Simulation summary

According to r2SCAN+D3(BJ), Hf3S5Se (Cm) has a harmonic average of the effective mass of holes over crystal directions of 0.474 mₑ.
According to SOGGA11, AuNaK2O (P4/mmm) (remark: doubtful) has a harmonic average of the effective mass of holes over crystal directions of 2.898 mₑ.
At the BLYP level, LuHOSe (P21/m) (remark: doubtful) shows a harmonic average of the effective mass of holes over crystal directions of 0.773 mₑ.
According to r²SCAN, ZnHgSe2 (Cm) has a harmonic average of the effective mass of holes over crystal directions of 0.111 mₑ.
According to PBEsol, Sr3STe2 (I4/mmm) has a harmonic average of the effective mass of holes over crystal directions of 0.336 mₑ, a Hill shear modulus of 24.46 GPa, a Hill-averaged Young's modulus of 60.68 GPa, an elastic constant C11 of 68.94 GPa and an elastic constant C12 of 34.08 GPa.
According to r²SCAN, Ga2InAg3S6 (C2/m) (remark: doubtful) has a harmonic average of the effective mass of holes over crystal directions of 0.613 mₑ.
At the LDA level, SnHgCl6 (R-3) shows a harmonic average of the effective mass of holes over crystal directions of 1.409 mₑ, a Hill shear modulus of 12.79 GPa, a Hill-averaged Young's modulus of 34.45 GPa, an elastic constant C11 of 53.60 GPa and an elastic constant C12 of 28.40 GPa.
At the r²SCAN level, Al3CuAs2Se2 (P-4m2) shows a harmonic average of the effective mass of holes over crystal directions of 0.499 mₑ.
According to BLYP, Zn2PbCs2Te4 (C2/m) (remark: doubtful) has a harmonic average of the effective mass of holes over crystal directions of 0.919 mₑ.
According to PBEsol, LaNaTe2 (R-3m) has a harmonic average of the effective mass of holes over crystal directions of 0.802 mₑ, a Hill shear modulus of 16.03 GPa, a Hill-averaged Young's modulus of 40.56 GPa, an elastic constant C11 of 59.25 GPa and an elastic constant C12 of 18.18 GPa.
At the r²SCAN level, Mg4S2SeTe (I-42m) (remark: doubtful) shows a harmonic average of the effective mass of holes over crystal directions of 1.049 mₑ.
At the WC level, AlPdZrLi (F-43m) shows a harmonic average of the effective mass of holes over crystal directions of 0.883 mₑ.
At the LDA level, cadmium orthogermanate (Cd2GeO4) (C2/m) shows a harmonic average of the effective mass of holes over crystal directions of 1.563 mₑ.
At the WC level, Hf2SrPb2O7 (I4/mmm) shows a harmonic average of the effective mass of holes over crystal directions of 1.064 mₑ.
At the r2SCAN+D3(BJ) level, BiSb3Se6 (Pm) shows a harmonic average of the effective mass of holes over crystal directions of 0.234 mₑ, a highest Γ-point phonon frequency of the simulation cell of 205.4 cm⁻¹ and a mixing enthalpy with respect to R-3m Bi2Se3 and R-3m Sb2Se3 of -0.175 meV/atom.
According to r²SCAN, Al2BaSe2Te2 (Cccm) has a harmonic average of the effective mass of holes over crystal directions of 0.690 mₑ.
According to r²SCAN, SnMgNa2Br6 (R3) has a harmonic average of the effective mass of holes over crystal directions of 3.404 mₑ.
At the r2SCAN+D3(BJ) level, Hf2Cl4I3Br (P1) (remark: doubtful) shows a harmonic average of the effective mass of holes over crystal directions of 1.861 mₑ.
At the r2SCAN-L level, PtTiBa2O6 (Fm-3m) (remark: doubtful) shows a harmonic average of the effective mass of holes over crystal directions of 2.129 mₑ.
At the r2SCAN+rVV10 level, Zn2CdMgO4 (R3m) shows a harmonic average of the effective mass of holes over crystal directions of 0.732 mₑ.
At the LDA level, Ga5InSe6 (Cm) shows a harmonic average of the effective mass of holes over crystal directions of 0.340 mₑ and a mixing enthalpy with respect to C2/m GaSe and C2/m InSe of -0.039 meV/atom.
According to TASK, HgAg2SiS4 (Pmn2_1) has a harmonic average of the effective mass of holes over crystal directions of 0.906 mₑ.
According to vdW-DF-cx, RbCsIBr (Imm2) has a harmonic average of the effective mass of holes over crystal directions of 1.259 mₑ, a Hill shear modulus of 5.00 GPa, a Hill-averaged Young's modulus of 13.26 GPa, a highest Γ-point phonon frequency of the simulation cell of 94.02 cm⁻¹, a mixing enthalpy with respect to P-6m2 CsRbBr2 and P-6m2 CsRbI2 of 8.760 meV/atom and a Poisson's ratio (Voigt–Reuss–Hill average) of 0.326.
According to PBEsol, Al2Ga2AsP2Sb (Cmm2) has a harmonic average of the effective mass of holes over crystal directions of 0.185 mₑ, a Hill shear modulus of 40.64 GPa, a Hill-averaged Young's modulus of 102.5 GPa, a highest Γ-point phonon frequency of the simulation cell of 406.0 cm⁻¹, a mixing enthalpy with respect to Cmm2 Ga2Al2As3Sb and Cmm2 Ga2Al2P3Sb of 2.833 meV/atom and a Poisson's ratio (Voigt–Reuss–Hill average) of 0.261.